Formula  Space group  System  Theory  Remark  Result
SnSi<sub>2</sub>Ge<sub>3</sub>  Cc  neutral Sn self-interstitial, 36-site supercell, all Δμ = 0 relative to the elemental phases  r²SCAN  doubtful  defect formation energy 4.40 eV
Ca<sub>2</sub>Ni<sub>4</sub>PAs<sub>3</sub>  P-4m2  Se dopant on a P site, substituted fraction x = 1/4  GGA-PBEsol  -  electronic density of states near the Fermi level (within about 0.4 eV) 0.563 states/eV per atom
NiRhCo<sub>8</sub>Pt  Cm  -  HSE  -  computed bandgap 0.00 eV
HfTe<sub>5</sub>  -  neutral Hf-on-Te antisite (site 5 of 5) in a sheet, supercell size: 30 atoms, chemical potential limit: Hf-rich  r²SCAN  doubtful: a label or description may not fit the structure that was computed  defect formation energy -1.51 eV
Cu<sub>6</sub>Al  R-3m  (11-20) slab, slab thickness = 3.9 Å  HISS  -  computed bandgap 0.00 eV
Y<sub>4</sub>Ag<sub>3</sub>Zn  P4/mmm  -  HSE  doubtful: it includes the strain energy of another functional's geometry  heat of formation -0.36 eV/atom
ScNbRuRh  F-43m  neutral Ru-on-Sc antisite, 32-atom cell, from the pure elements  r²SCAN  -  defect formation energy 1.79 eV
ZnHg<sub>2</sub>BiI<sub>3</sub>  Pm  -  r²SCAN  doubtful: the cell and its end members may not have kept one structure  energy of mixing ΔE<sub>mix</sub> (reference states: Hg<sub>3</sub>BiI<sub>3</sub> and Zn<sub>3</sub>BiI<sub>3</sub>, both in space group Pm) 17.41 meV/atom